Simulation summary

## BaLi2GeS4 (space group I-42m)
DD-r2SCANH with spin-orbit coupling results
calculated band gap: 4.0 eV
measured: band gap = 3.66 eV (tetragonal)